Computed values

When AgInO(AsO₄) (P1̄) is calculated with r2SCAN+rVV10, the volumetric mass density is 6.05 g cm⁻³, the E_hull (compound itself excluded from the hull) is 53 meV per atom and the cohesive energy (E_coh) is 4.14 eV/atom.
We ran r2SCAN meta-GGA on the lanthanum iron silicide La₂Fe₃Si₄ (Cmcm) (spin polarization neglected) and found that its formation energy from the elements is -0.47 eV/atom.
When the copper hafnium tin oxide CuHfSnO₅ (P1) is calculated with r2SCAN+rVV10, the formation energy from the elements is -2.34 eV/atom.
We ran r2SCAN meta-GGA on the zirconium niobium carbide ZrNb₅C₅ (C2/m) and found that its volume per atom is 12.4 Å³ per atom.
When the yttrium protactinium zirconium oxide YPaZr₂O₈ (I4̄) is calculated with r2SCAN meta-GGA, the modulus of rigidity is 54 GPa and the Young's modulus is 146 GPa.
When the (211) surface plane of Zr₂(BO₄)(PO₄) (I4̄) is calculated with r2SCAN meta-GGA, the E_surf is 0.81 J/m^2.
When the indium aluminum titanium oxide InAl₂TiO₆ (R3̄) is calculated with r2SCAN+U, the formation energy from the elements is -2.94 eV/atom.
We ran r2SCAN meta-GGA on CaC₂As₂ (Pm) and found that its volume per atom is 17.8 Å³ per atom.
We ran derived from r2SCAN and from the RPA on formation and cohesion (on r2SCAN's orbitals) on SrIn2 (P63/mmc) and found that its absolute difference between the RPA and DFT formation energies is 0.11 eV/atom.
When the vanadium oxide VO (Pbcm) is calculated with HSE06 hybrid DFT, the calculated E_gap is 3.31 eV.
When a (101)-oriented LiPN₂ surface (I4̄2d) is calculated with r2SCAN meta-GGA (remark: may be polar), the E_surf is 2.41 J/m^2.
We ran r2SCAN+U on the iron scandium tantalum oxide FeScTaO₅ (P4/nmm) and found that its volumetric mass density is 4.70 g cm⁻³ and its E_hull (compound itself excluded from the hull) is 274 meV per atom.